formula; space group; system; theory; Seebeck coefficient S at room temperature and doping concentration 1e+18 cm⁻³ [uV/K]; Seebeck coefficient S at room temperature and doping concentration 1e+19 cm⁻³ [uV/K]; Seebeck coefficient S at room temperature and doping concentration 1e+20 cm⁻³ [uV/K]; Seebeck coefficient S at room temperature and doping concentration 1e+21 cm⁻³ [uV/K]
BiFO6Ta2; Imma, no. 74; electron transport; r²SCAN + SOC; -467; -273; -115; -63